First-principles data

SrVO3F [P21/c] by r²SCAN => energy of formation -3.13 eV/atom
WRe3 [P42/mmc], (100) surface by r²SCAN => surface energy 3.20 J/m2
cubic TiFeRh2 [Fm-3m] by r²SCAN => largest atomic moment 3.42 μB, magnetisation 0.90 T, size of the spin polarisation at Fermi level 54 %, lead of parallel spins over the best other order 63 meV per magnetic atom
Sc2Mn3Si [C2], double counting: fixed, kelvin: 600 by r2SCAN+DMFT at 600 K with a fixed double counting => magnetic ions' share of the states at the poorer edge of the gap by DMFT, taken as 0 if there is no gap or a wide band sets it 0.00 %
perovskite sodium antimonate, (1 2 0) slab by r²SCAN => surface energy 1.43 J/m2
monoclinic YZrIrO6 [P21/c] by HSE => calculated band gap 1.39 eV
orthorhombic Fe12Pd4N3 [Pmm2] by r²SCAN => energy of formation -0.11 eV/atom
rhombohedral Ni2RhPd2 [R-3m] by r²SCAN => shear modulus 89 GPa, Young's modulus 233 GPa